Compound	Space group	System	Method	Remark	Softest optical mode frequency at q = 0 (negative if unstable) [1/cm]
rhombohedral Bi2Se3	R-3m	-	PET-OMAD-S+D3(BJ) (machine-learned potential)	-	45.81
NbSe2 (niobium diselenide)	-	atomically thin sheet, lattice parameters set to MoSe2 values	PBEsol	-	128.7
Ag6ZnIn	P4/mmm	-	PET-MAD-S 1.6 (machine-learned potential)	-	72.89
GaSBr	-	atomically thin sheet	r2SCAN	-	51.84
Li5ZrNAs2	P4/mmm	-	MACE-MPA-0 (machine-learned potential)	-	-131.4
Cd2ZnSeTe2	P3m1	under biaxial strain of +1.5% in the (0001) plane	Stillinger-Weber (force field)	-	46.45
PbSi4C5	R3m	-	GFN1-xTB (tight binding)	-	78.60
Heusler MnRu2Si	Fm-3m	-	PBEsol	not the ground state	212.5
ordered Sn0.5Ge0.5	I-4m2	-	MACE-MPA-0 (machine-learned potential)	-	41.46
ZrNb2RuSi4	Pm	-	PET-OMAD-S (machine-learned potential)	-	127.1
TlBiS2 (thallium bismuth sulfide)	R-3m	+1.5% biaxial strain parallel to (0001), zero out-of-plane strain	PBE	-	35.54
zinc-blende gallium nitride	-	ε_[001] = +0.8%, uniaxial	revPBE+D3	-	572.6